First-principles data

1. 36H-silicon carbide (P3m1, no. 156), (0001)-plane biaxial strain: +1%: GGA-PBEsol strain normal to the (0001) plane -0.210 %
2. Sn2PtS3Se3 (P3m1), -0.8% biaxial strain in the (0001) plane: HSE06+D3 strain normal to the (0001) plane 0.899 %
3. Hf2Nb2WC5 (R3m, no. 160), (0001)-plane biaxial strain: +1.6%: r²SCAN strain normal to the (0001) plane -0.965 %
4. Mg2ZnBN3 (P6_3/mmc, no. 194), (0001)-plane biaxial strain: -2.25%: HSE strain normal to the (0001) plane 0.994 %
5. Ta2Cr3C2N3 (P3m1, no. 156), (0001)-plane biaxial strain: -0.75%: r²SCAN strain normal to the (0001) plane 0.315 %
6. TlSnSbBr6 (P312, no. 149), (0001)-plane biaxial strain: -1.2%: HSE strain normal to the (0001) plane 2.056 %
7. NiSbSn (R-3m), -1% biaxial strain in the (0001) plane: r²SCAN strain normal to the (0001) plane 1.905 %
8. PbZn7O8 (P3m1, no. 156), (0001)-plane biaxial strain: +3%: r²SCAN strain normal to the (0001) plane -2.801 %